[r2SCAN-D4//ωB97X-D3(BJ)] Cl⁻ production by DEA to gas-phase ClNO2 with NO2 as the neutral fragment (remark: not checked against measurements): thermochemical onset at 0 K = -1.99 eV
[RPBE] Al impurity at the fcc-Cu Σ13(431)[-111] STGB, 0.98 nm² per solute atom (remark: only its sign in r2SCAN was checked against measurements): Rice-Wang embrittlement energy per solute atom, signed negative for embrittlers and positive for cohesion enhancers, solute at its lowest-energy site on either fracture surface = 0.09 eV
[r2SCAN+rVV10//rev-vdW-DF2] Si2Cl6 on the Si-terminated (111) surface of NiSi2 (remark: the same calculation in rev-vdW-DF2 missed its lab check): adsorption energy (negative values indicate binding) = -0.51 eV, formation energy referenced to gas-phase HCl, SiH4 and H2 = -5.43 eV
[a collision-limit estimate on CCSD(T)//PBE0-D3(BJ)] gas-phase reaction Si(NEtMe)(OMe)3 → Si(OMe)3 + NEtMe (remark: not checked against measurements): log₁₀ of the upper-bound high-pressure-limit rate coefficient in s⁻¹ at 200 °C = -27.2, log₁₀ of the upper-bound high-pressure-limit rate coefficient in s⁻¹ at 300 °C = -18.9, log₁₀ of the upper-bound high-pressure-limit rate coefficient in s⁻¹ at 400 °C = -13.1
[r2SCAN with HSE06 band edges + a polaron self-interaction correction] GaAl7N8 in Cm, Mg on Al's site, an ordered alloy, on the 2a site with 4 N neighbours at a mean 1.90 Å (remark: may be too deep; the host's gap may be too narrow; this method missed its lab check): (0/−) thermodynamic transition level above the valence band edge = 0.99 eV, (0/−) thermodynamic transition level below the conduction band edge = 4.24 eV
[HSE06] an adatom of Hf on free-standing monolayer 2H-MoS2 (remark: the same atoms are lower as another defect; such sites, shapes and spins missed their lab check): N_↑ − N_↓ (q = +2) = 2 Bohr magnetons, d(Hf–S) to the nearest neighbour at q = +2 = 2.44 Å, h_Hf above the outer atomic plane (q = +2) = 1.59 Å, QB(Hf) at q = +2 = 1.59 e, d(Hf–S) to the nearest neighbour at q = +1 = 2.50 Å, h_Hf above the outer atomic plane (q = +1) = 1.70 Å
[r2SCAN] beta-Ga2O3, Tc atom occupying a Ga lattice site, at the Ga site with 6 O neighbors (average distance 2.00 Å), spin moment 1 μB in the +3 charge state and 2 μB in the +2 charge state, with the +3 charge state in a metastable structure (remark: one charge would lose its carrier to a band; such values missed their lab check): ħω_eff, charge state q = +3, along the +3/+2 configuration coordinate = 31 meV, Franck–Condon shift dFC in charge state +2, from the geometry of charge state +3 = 0.79 eV, Huang-Rhys parameter for charge state +2, from the relaxed geometry of charge state +3 = 18, ħω_eff, charge state q = +2, along the +3/+2 configuration coordinate = 35 meV, emission FWHM at 0 K for electron capture in charge state +3 = 0.47 eV
[PBE0-D3(BJ)//ωB97X-D3(BJ)] gas-phase ion-pair formation e⁻ + SeCl(SMe) → SeCl⁻ + SMe⁺ + e⁻ (remark: not checked against measurements): thermochemical onset at 0 K = 9.25 eV
[rev-vdW-DF2] *CH3C → *CH2C + *H over Pt(111) (remark: not checked against measurements): reaction energy relative to isolated adsorbed species, without coadsorbate interactions = 0.35 eV
[r2SCAN] am-InGaZnO4, O atom (bonded to 1 In, 1 Ga and 1 Zn; 3.06 Å from the defect) at an O vacancy holding one H (charge -1; as H on metal; the missing O was bonded to 3 In and 1 Ga; nearest metals In at 1.6 Å, In at 1.8 Å, In at 2.2 Å, Zn at 3.5 Å and Ga at 3.6 Å) (remark: such values missed their lab check; a learned potential made the glass; metals trap two of the electrons, and in HSE06 such forms are almost never as stable as charge +1; the sign means little, as η is near 1): ¹⁷O quadrupolar coupling constant C_Q = 4.82 MHz, asymmetry parameter of the nuclear quadrupole interaction = 0.96
[harmonic transition-state theory on r2SCAN+rVV10//rev-vdW-DF2] the reaction SiBr3I* → SiBr3* + I* on Si-terminated C54-TiSi2(111) (remark: the same calculation in rev-vdW-DF2 missed its lab check on barriers): log10 of the forward rate constant in s⁻¹ at 200 °C = 10.1, log10 of the forward rate constant in s⁻¹ at 300 °C = 10.5, log10 of the forward rate constant in s⁻¹ at 400 °C = 10.8, log10 of the backward rate constant in site⁻¹ s⁻¹ at 300 °C and unit coverages = -0.2, log10 of the reaction probability per gas-surface collision at 300 °C = -2.6
[binary-encounter-Bethe (BEB) theory on Hartree-Fock orbitals with an ωB97M-V threshold] gaseous Ru(CO)(NH3), name: ammine(carbonyl)ruthenium (remark: not checked against measurements; Hartree-Fock's electronic state may differ from DFT's): electron-impact ionization rate constant (Maxwellian EEDF, Te = 2 eV) = 1.2e-15 m³/s, electron-impact ionization rate constant (Maxwellian EEDF, Te = 3 eV) = 6.1e-15 m³/s, electron-impact ionization rate constant (Maxwellian EEDF, Te = 5 eV) = 2.7e-14 m³/s, electron-impact ionization rate constant (Maxwellian EEDF, Te = 10 eV) = 1.1e-13 m³/s
[transition-state theory on HSE06-D3(BJ) on r2SCAN+rVV10 geometries] one Kr atom on free-standing monolayer h-BN with a ten-atom hole (two fused rings) whose 8 rim atoms each carry one H, the relaxed defect's two sides differ, and one is called the upper (remark: not checked against measurements; rough, by a factor of ten or more; no tunnelling): log10(rate/s⁻¹) for single-pore barrier crossing from the gas (p = 1 bar, T = 25 °C) = -2.1, log10(rate/s⁻¹) for single-pore barrier crossing from the gas (p = 1 bar, T = 400 °C) = 2.6
[ωB97X-D3(BJ)] SiCl4 + Al(CH3)3 → SiCl3CH3 + Al(CH3)2Cl (gas-phase ligand exchange): ΔS_rxn at 298 K and 1 bar = 13.8 J/(mol K), ZPE correction to ΔH_rxn = 5.2 kJ/mol
[ωB97M-V//PBE0-D3(BJ)] gas-phase reaction AlBr2 → AlBr + Br (remark: not checked against measurements): BDE_298 = 207.6 kJ/mol, ΔrG (298 K, 1 bar) = 177 kJ/mol, ΔrG (500 K, 1 bar) = 155 kJ/mol, ΔrG (700 K, 1 bar) = 134 kJ/mol
[r2SCAN] non-crystalline In–Ga–Zn oxide with [In]:[Ga]:[Zn] = 1:2:1, Ga atom (bonded to 4 O; 3.18 Å from the defect) at interstitial H (charge +1; as a hydroxyl; nearest metals Ga at 2.3 Å, Zn at 2.4 Å, Ga at 2.5 Å, Zn at 2.7 Å and Ga at 2.9 Å) (remark: such values missed their lab check; a learned potential made the glass): C_Q(⁷¹Ga) = -24.6 MHz, asymmetry parameter of the nuclear quadrupole interaction = 0.35